unpassivated clean GaN(10-10) surface, reaction Ga(CH3)3(g) → Ga(CH3)2* + CH3* (dissociative adsorption; Ga(CH3)2 goes to the N atom and CH3 to the Ga atom) at two top atoms that face each other across a trough (bare Ga and bare N), surface supercell of 1.32 nm² by r2SCAN+rVV10 -> d(Ga–N) at the TS (bond formed) 2.08 Å, d(C–Ga) at the TS (bond formed) 2.74 Å, R(Ga-C) in the transition-state geometry, bond broken 2.06 Å, lower bound on the imaginary frequency of the transition state 52 1/cm